When rhombohedral Mo-Co-Cu compound Mo₃Co₃Cu (R3m) is calculated with PBEsol, the net moment is 0.30 μB/atom.

When cubic Np-Ni compound NpNi₂ (Fd3̄m) is calculated with PBEsol, the net moment is 1.21 μB/atom. When it is measured, the saturation moment per atom is 0.367 μB (Laves phase, polycrystal, 5 K, extrapolated to saturation).